First-principles data

1. amorphous oxide of In and Ga in the atomic ratio 1:1, O atom (bonded to 2 In and 2 Ga; to 2 In and 1 Ga without the defect; 3.41 Å from the defect) at interstitial H (charge -1; as a hydroxyl; nearest metals In at 2.4 Å, In at 2.5 Å, Ga at 2.8 Å, In at 2.9 Å and In at 3.0 Å): LAK on r2SCAN geometries (remark: such values missed their lab check; a learned potential made the glass; it may ionize in a larger cell; metals trap two of the electrons, and in HSE06 such forms are almost never as stable as charge +1; includes a lasting rearrangement of the glass) ¹⁷O quadrupole coupling C_Q (eQV_zz/h) 1.54 MHz